Simulation summary

m-HfO2, W-O pair (W(Hf)–O(i)), charge 0, atom: Hf with 8 O at 2.05 to 2.34 Å, 2.2 Å from the defect
functional: HSE06 ΔSCF on r²SCAN geometries
remark: such values missed their lab check, which had only other elements; the frozen core may make Hf's shifts 10 to 20% too large
ΔE_B(Hf 4f) relative to the perfect crystal: 0.37 eV

amorphous SiO2 with an orthorhombic Hf0.5Zr0.5O2(100) overlayer, Hf atom (bonded to 7 O at 2.05 to 2.27 Å; 2.7 Å from the defect's centre; 4.0 Å into the orthorhombic Hf0.5Zr0.5O2 from the interface) at interstitial H (charge +1; 4.0 Å into the orthorhombic Hf0.5Zr0.5O2 from the interface) in a stack
functional: HSE06 ΔSCF
remark: atoms' shifts narrowly missed their lab check; one small model of the interface; the alloy is an ordered stand-in; the frozen core made Hf's shifts 21% too large in test molecules
core-level Hf 4f binding-energy shift (relative to the mean line inside the orthorhombic Hf0.5Zr0.5O2 without the defect): 0.20 eV

a-HfO2 on a-Al2O3, Hf atom (bonded to 6 O at 1.99 to 2.71 Å; 3.6 Å from the defect's centre; 0.7 Å into the amorphous HfO2 from the interface) at an O vacancy (charge +2; 4.1 Å into the amorphous HfO2 from the interface) in a stack
functional: HSE06 ΔSCF
remark: atoms' shifts narrowly missed their lab check; one small model of the interface; the frozen core made Hf's shifts 21% too large in test molecules
ΔE_B(Hf 4f) relative to the same atom in the defect-free system: 0.81 eV

Pt(111)/a-HfO2/Pt(111), Hf atom (bonded to 6 O at 2.05 to 2.44 Å and 2 Pt at 2.99 to 3.43 Å; 3.0 Å into the amorphous HfO2 from the electrode's outer plane) in a stack
functional: r²SCAN ΔSCF
remark: atoms' shifts narrowly missed their lab check; one small model of the interface; the stack has a lower, rebuilt form; the shift's zero is unsure by a few tenths of an eV; the frozen core made Hf's shifts 21% too large in test molecules
hafnium 4f binding energy minus its average over the amorphous HfO2 region 3 to 5.5 Å away from the metal: -0.03 eV